First-principles data

transition-state theory on r²SCAN+rVV10 gives the reaction [C8H18O3P]H* + MoCl5 → [C8H18O3P]MoCl4* + HCl at a full inhibitor layer of octylphosphonic acid (bound by OctPO3H2 → PC8H18O3* + ½ H2; 5.4 per nm²) on W(110) (clean surface) (1.48 nm² cell, gas at 10 Pa) (remark: not checked against measurements; each molecule is taken to wait as the bound ion; from a constrained structure, not a true saddle; the adsorbed precursor is ionized, so this holds only at about one per cell; with estimated vibrations) a log10 of the pre-exponential factor for the reaction from the adsorbed state in s⁻¹ at 400 °C of 11.4 and a log k (base 10, k in s⁻¹) for the surface reaction from the adsorbed state at 400 °C of -12.3.
transition-state theory on r²SCAN+rVV10 gives the reaction Ru(PhEt)(Et-chd) → Ru(PhEt)* + Et-chd* (Ru(PhEt)(Et-chd) = (1-ethyl-1,4-cyclohexadiene)(ethylbenzene)ruthenium) at a full inhibitor layer of acetylacetone (enol) (bound by Hacac → C5H7O2* + ½ H2; 2.7 per nm²), less one molecule per cell, on Cu(111) (clean surface) (1.48 nm² cell, gas at 10 Pa) (remark: not checked against measurements; from a constrained structure, not a true saddle; the inhibitors move aside, over an unknown barrier; the top may be a constrained point on the way into the layer; with estimated vibrations) a log10 of the pre-exponential factor for the reaction from the adsorbed state in s⁻¹ at 250 °C of 15.9 and a log k (base 10, k in s⁻¹) for the surface reaction from the adsorbed state at 250 °C of 2.6.
transition-state theory on r²SCAN+rVV10 predicts that the reaction RuO4 → RuO4* (with its Ru=O added across a bond of the surface's Si, which opens) on α-cristobalite SiO2(101) slab terminated with OCH3 at 4.9 groups/nm² (1.63 nm² cell, gas at 10 Pa) (remark: this method missed its lab check on sticking probabilities; with estimated vibrations) has a log10 of the pre-exponential factor for the reaction from the adsorbed state in s⁻¹ at 250 °C of 11.0 and a log k (base 10, k in s⁻¹) for the surface reaction from the adsorbed state at 250 °C of -6.3.
transition-state theory on r²SCAN+rVV10 predicts that the reaction [C4H9S]* + SiH(NMe2)3 → NMe2* + [C4H9S]SiH(NMe2)2 (SiH(NMe2)3 = tris(dimethylamino)silane) at a full inhibitor layer of butanethiol (bound by BuSH → C4H9S* + ½ H2; 5.7 per nm²) on Ru(0001) (clean surface) (1.57 nm² cell, gas at 10 Pa) (remark: not checked against measurements; from a constrained structure, not a true saddle; with estimated vibrations) has a log10 of the pre-exponential factor for the reaction from the adsorbed state in s⁻¹ at 250 °C of 10.4 and a log k (base 10, k in s⁻¹) for the surface reaction from the adsorbed state at 250 °C of -50.3.
transition-state theory on r²SCAN+rVV10 gives the reaction O-H* + Hf(NEtMe)4 → O-Hf(NEtMe)3* + HNEtMe (Hf(NEtMe)4 = tetrakis(ethylmethylamido)hafnium) on amorphous HfO2 surface bearing 6.7 OH groups per nm² (1.19 nm² cell, gas at 10 Pa) (remark: this method missed its lab check on sticking probabilities; an upper limit; crowded by its periodic images; includes a rearrangement of the surface; one patch of a glass that a learned potential made) a log10 of the pre-exponential factor for the reaction from the adsorbed state in s⁻¹ at 250 °C of 12.3 and a log k (base 10, k in s⁻¹) for the surface reaction from the adsorbed state at 250 °C of 12.6.
transition-state theory on r²SCAN+rVV10 predicts that the reaction RuO4 → RuO3* + O* at a full inhibitor layer of butyltrihydroxysilane (bound by Si(nBu)(OH)3 → SiC4H11O3* + ½ H2; 5.6 per nm²) on clean (100)-oriented TiN surface (1.78 nm² cell, gas at 10 Pa) (remark: not checked against measurements; from a constrained structure, not a true saddle; with estimated vibrations) has a log10 of the pre-exponential factor for the reaction from the adsorbed state in s⁻¹ at 250 °C of 10.8 and a log k (base 10, k in s⁻¹) for the surface reaction from the adsorbed state at 250 °C of -17.5.
transition-state theory on r²SCAN+rVV10 gives the reaction O-[C3H9Si]* + MoCl5 → O-MoCl4* + [C3H9Si]Cl at a full inhibitor layer of (dimethylamino)trimethylsilane (bound by SiMe3(NMe2) + H* → SiC3H9* + C2H7N; 2.7 per nm²), less one molecule per cell, on amorphous MoO3 with 4.1 OH per nm² (a model of molybdenum's native oxide) (1.46 nm² cell, gas at 10 Pa) (remark: not checked against measurements; may be too low, as electrons probably enter the slab's coarsely sampled conduction band; one patch of a glass that a learned potential made; with estimated vibrations) a log10 of the pre-exponential factor for the reaction from the adsorbed state in s⁻¹ at 400 °C of 13.2 and a log k (base 10, k in s⁻¹) for the surface reaction from the adsorbed state at 400 °C of -8.9.
transition-state theory on r²SCAN+rVV10 predicts that the reaction O-H* + MoO2Cl2 → O-MoO2Cl* + HCl at a full inhibitor layer of pinacolborane (bound by HBpin + H* → BC6H12O2* + H2; 2.7 per nm²) on amorphous Al2O3 surface bearing 7.2 OH groups per nm² (1.11 nm² cell, gas at 10 Pa) (remark: not checked against measurements; from a constrained structure, not a true saddle; one patch of a glass that a learned potential made; the slab has a lower form; with estimated vibrations) has a log10 of the pre-exponential factor for the reaction from the adsorbed state in s⁻¹ at 400 °C of 11.6 and a log k (base 10, k in s⁻¹) for the surface reaction from the adsorbed state at 400 °C of 5.3.